DFT results

| crystal | space group | system | functional | remark | lowest optical phonon at the zone centre (negative if imaginary) [cm⁻¹] |
|---|---|---|---|---|---|
| hexagonal RbCdCO3H | P-6m2, #187 | - | SevenNet-0+D3(BJ) (machine-learned potential) | - | -183.9 |
| hexagonal LaGa2 | P6/mmm, #191 | +1% uniaxial strain along [1-100] | PET-OMat-S (machine-learned potential) | - | 46.34 |
| tetragonal Pd4Ir4Si3Ge | I4mm, #107 | - | DFT-r2SCAN | - | -44.96 |
| tetragonal NaPbSeF | P4/nmm, #129 | - | PET-MAD-S 1.6 (machine-learned potential) | - | -35.01 |
| WSiC2 | P63mc | - | PET-OMAD-S (machine-learned potential) | - | 54.42 |
| CoPdS2 | P-6m2 | - | DFT-HSE06 | - | 85.15 |
| monoclinic Ir2As3N | P21, #4 | - | SevenNet-l3i5 (machine-learned potential) | doubtful: it relaxed to a cell whose proportions differ from the given one's by over 8% | 58.52 |
| tetragonal Pr2S2Te | I4/mmm, #139 | - | MACE-MPA-0 (machine-learned potential) | - | -63.36 |
| cubic zirconium dodecaboride | Fm-3m, #225 | -1.2% biaxial strain in the (111) plane | DFT-r2SCAN | - | 191.1 |
| cubic LuLi6Se8 | Fm-3m, #225 | - | DFT-r2SCAN | - | -133.0 |
| β-beryllium oxide | - | +1% biaxial strain in the (001) plane | Tersoff (force field) | - | 218.8 |
| monoclinic ZnWSe4 | P2/c, #13 | - | PET-OMAD-S (machine-learned potential) | - | 38.42 |
| rhombohedral carbonyl sulfide | R3m, #160 | - | PET-OMat-S+D3(BJ) (machine-learned potential) | - | 111.4 |
| hexagonal TaNb2WS8 | P-6m2, #187 | - | GFN1-xTB (tight binding) | doubtful: it relaxed to a cell whose proportions differ from the given one's by over 8% | -30.30 |
| Ca3PtCu | P21/m | - | PET-OMAD-S (machine-learned potential) | - | 51.23 |
| YGeNO2 | I212121 | - | MACE-MPA-0 (machine-learned potential) | - | 75.28 |